crystal	space group	case	functional	result
Pb3Hg2Te5	C2/m, No. 12	+2.4% isotropic strain within the (100) plane	DFT (PBEsol)	N(E) within ~0.2 eV of EF 0.311 states/eV per atom; strain energy 5.754 meV/atom; average in-plane normal stress (+ tensile, − compressive) 1.242 GPa
NbTaSi2	Pmmm, No. 47	cell parameters taken from VTaSi2	DFT-LDA	N(E) within ~0.2 eV of EF 0.443 states/eV per atom; mean Fermi speed 7.440 10⁵ m/s